Computed values

methylated amorphous SiO2 (a model of SiOCH), with 2.8 Si-CH3 and 1.4 OH per nm², reaction O-[C3H9Si]* + Ru(acac)2(CO)2 → O-Ru(acac)(CO)2* + [C3H9Si]acac (Ru(acac)2(CO)2 = bis(acetylacetonato)dicarbonylruthenium) at a full inhibitor layer of (dimethylamino)trimethylsilane (bound by SiMe3(NMe2) + H* → SiC3H9* + C2H7N; 0.7 per nm²), 1.45 nm² cell, gas at 10 Pa
functional: transition-state theory on ωB97M-V//r2SCAN+rVV10
remark: not checked against measurements; one patch of a glass that a learned potential made; the slab may have a lower form; with estimated vibrations
log10[k(250 °C)/s⁻¹] for the adsorbed precursor state reacting: -18.6

isolated neutral Mn–Bi atom pair, unrestricted formalism, lowest electronic state obtained
functional: scalar-relativistic ωB97M-V
remark: unlike r2SCAN's
net number of unpaired spins at a separation of 0.7 Å: 0.00
net number of unpaired spins at a separation of 1.8 Å: 2

zinc-blende cadmium monosulfide in F-43m, tin substituting for sulfur
functional: r2SCAN with HSE06 band edges
remark: a further charge may be stable
highest stable charge state: 4 e
minimum stable charge state: -1 e

beta-trisilicon tetranitride in P63/m, titanium substituting for silicon adjacent to a vacancy on the nitrogen sublattice, charge -2, spin 1/2, on the N site with 3 Si at a mean 1.74 Å, about Cs symmetry, nucleus: Ti with 3 N at 2.00 to 2.02 Å, part of the defect and with the most spin
functional: r2SCAN on HSE06 geometries
remark: transition-metal guests' couplings missed their lab check; much of the isotropic part may be the PAW potential's error; the orbital term is left out, and may be large; in a test radical the isotropic part was over 25% off the all-electron value
A_iso(⁴⁷Ti): 8.01 MHz

RuAl(110) with 1.0 Cl per nm² on its terrace, etch step *AlCl + *Cl → AlCl2(g) (the Al is an adatom, and takes Cl from the terrace), 1.00 nm² cell
functional: rev-vdW-DF2//r2SCAN+rVV10
remark: not checked against measurements; a higher saddle may lie on the way; its electronic state is in doubt; r2SCAN+rVV10's magnetism here may be an artefact
activation barrier: 0.48 eV
barrier for the reverse step, starting from the adsorbed products: 0.20 eV

IGZO in R3m, silicon substituting for zinc, ordered approximant, net defect charge +2 e, 1×10²⁶ defects/m³, e-ph scattering omitted
functional: HSE06 (partly with r2SCAN force constants) + T-matrix and Boltzmann transport
remark: the same calculation in r2SCAN missed its lab check on dopants that give free carriers; the defect's scattering is probably a little low; the real, disordered material conducts heat much less well
average rate of phonon scattering by defects at 0.5 THz: 0.18 ns⁻¹
average rate of phonon scattering by defects at 1 THz: 4.1 ns⁻¹
average rate of phonon scattering by defects at 1.5 THz: 41 ns⁻¹
average rate of phonon scattering by defects at 2 THz: 180 ns⁻¹
average rate of phonon scattering by defects at 3 THz: 70 ns⁻¹
average rate of phonon scattering by defects at 4 THz: 91 ns⁻¹

the reaction CH2NH2* → CH2* + NH2* on Si-terminated HfSi(210) (axes b < c < a)
functional: rev-vdW-DF2
length of the breaking C-N bond in the transition state: 2.22 Å
imaginary frequency of the transition state (magnitude, rigid slab): 338 1/cm
net atomic Bader charges summed over the adsorbate in the transition state: -0.86 e
ZPE correction to Ea,fwd: -0.14 eV

O vacancy near the interface of Hf0.5Zr0.5O2/SiO2 on Si(001), 0.1 Å into the amorphous SiO2 from interface 2, the first interface of SiO2 with Hf0.5Zr0.5O2, total charge 0, reaction: the O vacancy + H2 → 2 H on its cations
functional: HSE06 + transition-state theory with a kT/h prefactor
remark: one path at one site in one model; not checked against measurements
log10 of the ZPE-corrected forward rate constant in s⁻¹ at 125 °C: 8.3
log10 of the ZPE-corrected forward rate constant in s⁻¹ at 400 °C: 10.4
log10(k_reverse [s⁻¹]) at 125 °C, incl. ZPE: -19.0
log10(k_reverse [s⁻¹]) at 400 °C, incl. ZPE: -5.7

bare (110) face of tungsten, reaction HfCp(NMe2)3 → C11H22HfN3* + H* (by C-H scission; HfCp(NMe2)3 = (cyclopentadienyl)tris(dimethylamido)hafnium) at a full inhibitor layer of 1-hexyne (bound by BuCCH → C6H9* + ½ H2; 5.4 per nm²), less one molecule per cell,, lateral cell area: 1.48 nm²
functional: optB88-vdW//r2SCAN+rVV10
remark: not checked against measurements; an unconfirmed saddle
energy of the transition state with respect to the separated reactants: 1.84 eV
activation energy from the adsorbed state: 2.66 eV
shift of the transition-state energy by the inhibitor, inhibited less uninhibited surface, each at its best site: 4.36 eV

adsorbate-free Mo (110) facet, O atom (in C5MoO5; bonded to C, and to Mo of the surface) of the adsorbed product of the step Mo(CO)6 → Mo(CO)5* + CO*, surface coverage 0.89 nm⁻²
functional: PBEsol ΔSCF on r2SCAN+rVV10 geometries
remark: its lab check passed, but had no case like this; the product may have lower forms
O 1s core-electron binding energy (CEBE) from EF on a scale anchored to one measured line: 530.93 eV

isolated neutral Ni–Os atom pair, lowest electronic state found, relative to the separated-atom limit
functional: scalar-relativistic Hartree-Fock
remark: not checked against measurements; lacks spin-orbit coupling, which matters here
energy relative to the separated atoms at R = 1 Å: 145.3 eV
energy relative to the separated atoms at R = 1.1 Å: 89.57 eV
energy relative to the separated atoms at R = 1.2 Å: 56.71 eV
energy relative to the separated atoms at R = 1.3 Å: 37.16 eV
energy relative to the separated atoms at R = 1.4 Å: 25.30 eV
energy relative to the separated atoms at R = 1.5 Å: 17.59 eV

interstitial O at the coincidence interface of C54 TiSi2(001) with two sheets of graphene, one solute atom per 0.59 nm², matched at 1:4 surface cells, rotated by 0.1°, graphene strained by -2.8% and -3.4%, with a the shortest axis and c the longest
functional: RPBE+D4
remark: the same calculation in r2SCAN missed its lab check; an idealized interface, with no sites tried inside the graphene
effect of solute on work of separation, per solute atom, Rice-Wang (positive = cohesion-enhancing, negative = embrittling), TiSi2-side fracture surface carrying the solute: -0.32 eV

tungstia in P21/c, copper interstitial
functional: r2SCAN with HSE06 band edges
remark: a further charge may be stable; a lower state may be missing
highest stable charge state: 3 e
minimum stable charge state: 0.00 e

reaction 4 Zn(C2H5)2(g) + RuCl4(g) → Ru(s) + 4 Zn(C2H5)Cl(g) + 4 C2H4(g) + 2 H2(g)
functional: RPBE//rev-vdW-DF2
remark: this method missed its lab check, putting depositions too far uphill
ΔE_elec of reaction: -2.53 eV
reaction free energy at 200 °C with each gas at 1 bar: -6.27 eV
reaction free energy at 300 °C with each gas at 1 bar: -6.93 eV
reaction free energy at 400 °C with each gas at 1 bar: -7.58 eV

gaseous Cu(acac)2, name: bis(acetylacetonato)copper
functional: ωB97M-V//ωB97X-D3(BJ)
remark: not checked against measurements
vertical ionisation energy (VIE): 8.27 eV
E(neutral) − E(anion) with both at the neutral equilibrium geometry: 0.30 eV
AEA: 1.28 eV
anion VDE: 2.45 eV

c-[CCCH2CH2CCHCHCH2]* + O* → c-[CCCH2CHCCHCHCH2]* + OH* on Rh(211)
functional: r2SCAN+rVV10//rev-vdW-DF2
remark: the same calculation in rev-vdW-DF2 missed its lab check; the slab's lower magnetic state isn't used
E_act vs. separately adsorbed reactants: 1.32 eV